{"formula": "Nb3Se2", "sg": "I4/mmm", "xc": "PBEsol+DMFT", "largest long-lived d-shell local moment in the paramagnetic state [Bohr magnetons]": 0.074, "maximum instantaneous local moment of a d shell [Bohr magnetons]": 1.726, "quasiparticle mass enhancement": 1.104}
{"formula": "WV4", "sg": "R-3m", "xc": "MS-PBEl", "mean density of states in a window of roughly ±0.2 eV centred on EF [states/eV per atom]": 1.443}
{"formula": "Cu3Sc3SiGe2", "sg": "P-62m", "xc": "LDA", "ΔEf [eV atom⁻¹]": -0.75}
{"formula": "Be4SeTe3", "sg": "P-4m2", "case": "at 4 GPa", "xc": "r2SCAN", "average volume per atom [A^3/atom]": 20.1}